Simulation summary

Within DD-PBE0 on HSE06 geometries, Hf on Si's site in β-Si3N4 (space group P63/m) (charge -1, spin 1/2, about Cs symmetry, nucleus: N with 3 Si at 1.72 to 1.76 Å, 3.19 Å from the atom with the most spin) is found to have an a_iso(¹⁴N) of 34.3 MHz, an axial part b of the ¹⁴N hyperfine interaction (A∥ = a_iso + 2b) of 1.80 MHz, a CQ(¹⁴N) of -2.07 MHz and a local spin population from Voronoi analysis of 0.064 electrons.